## α-cristobalite SiO2(101) with 4.9 single silanols per nm², C atom (in C12H34N4Zr; bonded to 3 H and C; C-C 1.53 Å; one of 3 alike) of reacted Zr(NEtMe)4 (turned into C12H34N4Zr (with H2 from the slab, on O)), coverage 0.61 per nm²
PBEsol ΔSCF on r2SCAN+rVV10 geometries results
remark: its lab check passed, but had no case like this; other products may be lower
core-level C 1s binding energy (from the vacuum level of the adsorbate-free surface, calibrated to one measured line): 291.05 eV

## clean monoclinic ZrO2(-111) slab, C atom (bonded to 3 H and C; one of 4 alike) of intact adsorbed Hf(NEtMe)4, coverage 0.75 per nm²
HSE06 ΔSCF on r2SCAN+rVV10 geometries results
remark: its lab check passed, but had no case like this
core-level C 1s binding energy (from the vacuum level of the adsorbate-free surface, calibrated to one measured line): 289.76 eV

## Mo(110), with half a layer of O in threefold hollows (2×1), C atom (bonded to 2 O and C) of intact adsorbed tBuCOOH, coverage 0.89 per nm²
r2SCAN ΔSCF on r2SCAN+rVV10 geometries results
remark: its lab check passed, but had no case like this
core-level C 1s binding energy (from the Fermi level, calibrated to one measured line): 287.52 eV

## amorphous InGaZnO4 surface at a coverage of 6.9 OH per nm², C atom (in C6H18N3Ti; bonded to 3 H and N; one of 6 alike) of the adsorbed product of the step O-H* + Ti(NMe2)4 → O-Ti(NMe2)3* + HNMe2, coverage 0.86 per nm²
HSE06 ΔSCF on r2SCAN+rVV10 geometries results
remark: its lab check passed, but had no case like this; one small patch, and a learned potential made the glass; the surface is metastable, as it has a lower form; the product may have lower forms
core-level C 1s binding energy (from the vacuum level of the adsorbate-free surface, calibrated to one measured line): 290.28 eV

## hydroxylated m-HfO2(-111) with terminal and bridging OH coverages of 2.3 and 2.3 nm⁻², C atom (bonded to 2 H, N and C; one of 3 alike) of intact adsorbed NEt3, coverage 0.76 per nm²
r2SCAN ΔSCF on r2SCAN+rVV10 geometries results
remark: its lab check passed, but had no case like this
core-level C 1s binding energy (from the vacuum level of the adsorbate-free surface, calibrated to one measured line): 290.57 eV

## bare Rh(111), C atom (in C4MoO4; bonded to O and Mo, and to Rh of the surface) of reacted Mo(CO)6 (split into C4MoO4 (on Rh) and 2 × CO (on Rh)), coverage 1.01 per nm²
PBEsol ΔSCF on r2SCAN+rVV10 geometries results
remark: its lab check passed, but had no case like this; other products may be lower
core-level C 1s binding energy (from the Fermi level, calibrated to one measured line): 285.22 eV

## hydroxyl-covered (0001) face of alpha-Al2O3 bearing 15.3 bridged OH groups per square nanometre, C atom (in CH3O3S, which has no bond to the surface; bonded to 3 H and S) of reacted MeSO3H (split into CH3O3S (with no bond to the surface) and H (on O)), coverage 0.73 per nm²
PBEsol ΔSCF on r2SCAN+rVV10 geometries results
remark: its lab check passed, but had no case like this; other products may be lower
core-level C 1s binding energy (from the vacuum level of the adsorbate-free surface, calibrated to one measured line): 290.04 eV

## gaseous (benzene)(1,3-cyclohexadiene)ruthenium (Ru(C6H6)(chd)), C atom (bonded to 2 H and 2 C; one of 2 alike), isolated molecule
HSE06 ΔSCF on r2SCAN+rVV10 geometries results
remark: its lab check passed, but lacked some of these elements
core-level C 1s binding energy (from the vacuum level, calibrated to one measured line): 289.71 eV
core-level C 1s binding-energy shift (relative to C bonded to 4 H in gaseous CH4): -1.13 eV

## uncovered (111) face of iridium, C atom (bonded to 3 H and C; C-C 1.52 Å; 2.9 Å above the adsorbate-free surface's top heavy atom) of intact adsorbed AlEt3, coverage 0.98 per nm²
PBEsol ΔSCF on r2SCAN+rVV10 geometries results
remark: its lab check passed, but had no case like this; partly dissociated, with a bond stretched by over 18%
core-level C 1s binding energy (from the Fermi level, calibrated to one measured line): 284.02 eV

## gaseous dimethoxydimethylsilane (SiMe2(OMe)2), C atom (bonded to 3 H and O; one of 2 alike), isolated molecule
r2SCAN ΔSCF on r2SCAN+rVV10 geometries results
core-level C 1s binding energy (from the vacuum level, calibrated to one measured line): 292.16 eV
core-level C 1s binding-energy shift (relative to C bonded to 4 H in gaseous CH4): 1.32 eV
initial-state part of the C 1s shift (relative to C bonded to 4 H in gaseous CH4): 1.76 eV
final-state (screening) part of the C 1s shift (relative to C bonded to 4 H in gaseous CH4): -0.44 eV

## uncovered (111) face of copper, C atom (bonded to 2 O and C) of intact adsorbed EtCOOH, coverage 1.14 per nm²
PBEsol ΔSCF on r2SCAN+rVV10 geometries results
remark: its lab check passed, but had no case like this
core-level C 1s binding energy (from the Fermi level, calibrated to one measured line): 287.67 eV

## gaseous 3-hexyne, C atom (bonded to 2 H and 2 C; one of 2 alike), isolated molecule
r2SCAN ΔSCF on r2SCAN+rVV10 geometries results
core-level C 1s binding energy (from the vacuum level, calibrated to one measured line): 291.28 eV
core-level C 1s binding-energy shift (relative to C bonded to 4 H in gaseous CH4): 0.44 eV
initial-state part of the C 1s shift (relative to C bonded to 4 H in gaseous CH4): 1.13 eV
final-state (screening) part of the C 1s shift (relative to C bonded to 4 H in gaseous CH4): -0.69 eV

## uncovered (110) face of tungsten, C atom (in C8H23N4Ti; bonded to 2 H and N, and to 3 W of the surface; one of 2 alike) of reacted Ti(NMe2)4 (split into C8H23N4Ti (on W) and H (on W)), coverage 0.88 per nm²
r2SCAN ΔSCF on r2SCAN+rVV10 geometries results
remark: its lab check passed, but had no case like this; other products may be lower
core-level C 1s binding energy (from the Fermi level, calibrated to one measured line): 285.47 eV

## bare RuAl(110), C atom (in C2H5S; bonded to 2 H, C and S) of reacted EtSH (split into C2H5S (on Ru) and H (on Ru)), coverage 1.00 per nm²
RPBE ΔSCF on r2SCAN+rVV10 geometries results
remark: its lab check passed, but had no case like this; other products may be lower
core-level C 1s binding energy (from the Fermi level, calibrated to one measured line): 284.51 eV

## gaseous (hexafluoroacetylacetonato)(vinyltrimethylsilane)copper (Cu(hfac)(vtms)), C atom (bonded to 3 F and C; one of 2 alike), isolated molecule
r2SCAN ΔSCF on r2SCAN+rVV10 geometries results
remark: its lab check passed, but lacked some of these elements
core-level C 1s binding energy (from the vacuum level, calibrated to one measured line): 298.12 eV
core-level C 1s binding-energy shift (relative to C bonded to 4 H in gaseous CH4): 7.28 eV
initial-state part of the C 1s shift (relative to C bonded to 4 H in gaseous CH4): 7.79 eV
final-state (screening) part of the C 1s shift (relative to C bonded to 4 H in gaseous CH4): -0.51 eV

## Ru(0001)-(2×2) with 0.25 ML of O in hcp sites, C atom (in C8H13Pt; bonded to 3 H and C) of the adsorbed product of the step Pt(MeCp)Me3 → Pt(MeCp)Me2* + Me*, coverage 0.99 per nm²
PBEsol ΔSCF on r2SCAN+rVV10 geometries results
remark: its lab check passed, but had no case like this; the product may have lower forms; the hole is probably overscreened in this small cell; a charge-transfer final state, so the main line may lie higher
core-level C 1s binding energy (from the Fermi level, calibrated to one measured line): 285.73 eV

## gaseous tetrakis(diethylamido)zirconium (Zr(NEt2)4), C atom (bonded to 3 H and C; one of 8 alike), isolated molecule
r2SCAN ΔSCF on r2SCAN+rVV10 geometries results
remark: its lab check passed, but lacked some of these elements
core-level C 1s binding energy (from the vacuum level, calibrated to one measured line): 289.95 eV
core-level C 1s binding-energy shift (relative to C bonded to 4 H in gaseous CH4): -0.89 eV
initial-state part of the C 1s shift (relative to C bonded to 4 H in gaseous CH4): 0.09 eV
final-state (screening) part of the C 1s shift (relative to C bonded to 4 H in gaseous CH4): -0.98 eV

## clean Si-Co-Si trilayer-terminated CoSi2(111), C atom (bonded to H and 2 C; one of 3 alike) of intact adsorbed pyridine, coverage 0.91 per nm²
r2SCAN ΔSCF on r2SCAN+rVV10 geometries results
remark: its lab check passed, but had no case like this
core-level C 1s binding energy (from the Fermi level, calibrated to one measured line): 285.01 eV

## SiO2 on the {0001} faces of 4H-SiC (structural model 3), mean line of the regular C atoms inside the 4H-SiC in a stack
HSE06 ΔSCF results
remark: one small model of the interface
core-level C 1s binding energy (from the valence band maximum of 4H-SiC, calibrated to one measured line): 281.51 eV

## gaseous hexane, C atom (bonded to 3 H and C; one of 2 alike), isolated molecule
RPBE ΔSCF on r2SCAN+rVV10 geometries results
core-level C 1s binding energy (from the vacuum level, calibrated to one measured line): 290.39 eV
core-level C 1s binding-energy shift (relative to C bonded to 4 H in gaseous CH4): -0.45 eV

## Si(100)-(2×1), with one H on each dimer atom, C atom (in C11H21O2; bonded to 3 H and C; one of 6 alike) of reacted 2,2,6,6-tetramethyl-3,5-heptanedione (enol) (turned into C11H21O2 (with H from the slab, on Si)), coverage 0.42 per nm²
HSE06 ΔSCF on r2SCAN+rVV10 geometries results
remark: its lab check passed, but had no case like this; other products may be lower
core-level C 1s binding energy (from the vacuum level of the adsorbate-free surface, calibrated to one measured line): 289.42 eV

## uncovered (0001) face of cobalt, C atom (in C3H7ClSi; bonded to 2 H and 2 C) of reacted Si(nPr)Cl3 (split into C3H7ClSi (on Co) and 2 × Cl (on Co)), coverage 1.19 per nm²
PBEsol ΔSCF on r2SCAN+rVV10 geometries results
remark: its lab check passed, but had no case like this; other products may be lower; the hole is probably overscreened in this small cell; a charge-transfer final state, so the main line may lie higher
core-level C 1s binding energy (from the Fermi level, calibrated to one measured line): 284.79 eV

## amorphous Si3N4 (NH2: 4.3 nm⁻², NH: 4.3 nm⁻²), C atom (in C6O6W; bonded to O and W; 1.7 Å above the adsorbate-free surface's top heavy atom; one of 4 alike) of reacted W(CO)6 (inserted into a surface Si-N bond), coverage 0.86 per nm²
r2SCAN ΔSCF on r2SCAN+rVV10 geometries results
remark: its lab check passed, but had no case like this; one small patch, and a learned potential made the glass; the surface is metastable, as it has a lower form; other products may be lower
core-level C 1s binding energy (from the vacuum level of the adsorbate-free surface, calibrated to one measured line): 290.38 eV

## gaseous trimethylaluminium dimer (Al2Me6), C atom (bonded to 3 H and Al; one of 4 alike), isolated molecule
HSE06 ΔSCF on r2SCAN+rVV10 geometries results
remark: its lab check passed, but lacked some of these elements
core-level C 1s binding energy (from the vacuum level, calibrated to one measured line): 289.23 eV
core-level C 1s binding-energy shift (relative to C bonded to 4 H in gaseous CH4): -1.61 eV